Calculated properties

With r²SCAN, we obtain for ScZrRu (Ima2) an average atomic basin volume of scandium from Bader analysis of 12.5 Å^3, an average atomic basin volume of zirconium from Bader analysis of 19.8 Å^3 and an average atomic basin volume of ruthenium from Bader analysis of 27.6 Å^3.
Calculations on orthorhombic BiBa₂S₃ (No. 71) with r2SCAN+rVV10 yield an atomic volume of 29.9 A^3/atom.